Simulation summary

Calculations on Ni2AgAl3 (No. 65) with LDA yield a formation energy from the elements of -0.44 eV atom⁻¹. Measurements on TiAl (P4/mmm) find a formation enthalpy of -72.4 kJ/mol (from fcc Al and alpha-Ti). Calculations on titanium aluminide (TiAl) (No. 8) with r²SCAN yield a formation energy from the elements of -0.35 eV atom⁻¹. With MACE-MPA-0 (machine-learned potential), we obtain for CaScCu2Pb2 (No. 164) a formation energy from the elements of -0.30 eV atom⁻¹. With GGA-PBEsol, we obtain for L21 YPd2Sn a formation energy from the elements of -0.90 eV atom⁻¹. Calculations on Ba2GaO4 (I4/mmm) with GGA-PBEsol yield a formation energy from the elements of -2.25 eV atom⁻¹. With PET-OMat-S (machine-learned potential), we obtain for TaGeAs (No. 107) a formation energy from the elements of -0.23 eV atom⁻¹. Calculations on Re2STe3 (P-3m1) with r²SCAN+rVV10 yield a formation energy from the elements of 0.09 eV atom⁻¹. With r²SCAN+D3(BJ)-ATM, we obtain for Ta2NbMo3C3 (No. 156) a formation energy from the elements of -0.43 eV atom⁻¹. Calculations on TaCuNi (No. 194) with GGA-PBEsol yield a formation energy from the elements of -0.08 eV atom⁻¹. Calculations on La2Rh6BC (No. 225) with r²SCAN yield a formation energy from the elements of -0.60 eV atom⁻¹. With vdW-DF-cx, we obtain for CoAu5 (Cmmm) (remark: not the ground state; doubtful: it includes the strain energy of another functional's geometry) a formation energy from the elements of 0.19 eV atom⁻¹. With MS-PBEl, we obtain for HfPdAgCd (F-43m) a formation energy from the elements of -0.34 eV atom⁻¹. Calculations on Au2ZnSnS4 (I-42m) with PET-OMAD-S+D3(BJ) (machine-learned potential) yield a formation energy from the elements of -0.28 eV atom⁻¹. With optB88-vdW, we obtain for Pt8AgAu (P2/m) (remark: doubtful: it includes the strain energy of another functional's geometry) a formation energy from the elements of 0.03 eV atom⁻¹. Calculations on Rb2KCu3Cl6 (No. 12) with r²SCAN yield a formation energy from the elements of -1.36 eV atom⁻¹. With PET-MAD-S 1.6 (machine-learned potential), we obtain for HfMo2VC4 (P4/mmm) a formation energy from the elements of -0.33 eV atom⁻¹.